Computed values

1. InGa2AlAs4 (space group Pmm2), +2.4% biaxial strain in the (100) plane: HSE06 lowest optical phonon at the zone centre (negative if imaginary) 59.03 cm⁻¹
2. tetragonal PdNi$_{2}$Al (space group P4/mmm, #123), at p = 2.5 GPa: revTPSS density of states within about 0.2 eV of the Fermi level 0.728 states/eV per atom, mean Fermi velocity 2.925 10⁵ m/s, spin polarisation near the Fermi level -55.23 %, largest spin moment on one atom 0.352 μB
3. tetragonal HfO$_{2}$ (space group P4$_{2}$/nmc, #137), uniaxial strain ε = -1% along [110]: DD-r2SCANH+SOC calculated band gap 7.15 eV; vs experiment: unstrained HfO2 (phase not stated): band gap = 5.8 eV (approximate)
4. rhombohedral Sr$_{2}$Pt$_{3}$Sn (space group R$\bar{3}$m, #166): vdW-DF2 density of states within about 0.2 eV of the Fermi level 0.502 states/eV per atom
5. orthorhombic Ga$_{3}$SbNAs$_{3}$ (space group Amm2, #38): PBEsol (remark: without LO-TO splitting) highest zone-center phonon frequency 492 cm-1
6. Na2CuSnCl6 (space group R3): optB88-vdW density of states within about 0.2 eV of the Fermi level 0.210 states/eV per atom
7. SrMg5 (space group P6/mmm): PBEsol (remark: without LO-TO splitting) highest zone-center phonon frequency 239 cm-1
8. triclinic Zn$_{4}$SeS$_{3}$Br$_{4}$ (space group P1, #1): PET-MAD-S 1.6+D3(BJ) (machine-learned potential) (remark: without LO-TO splitting) highest zone-center phonon frequency 453 cm-1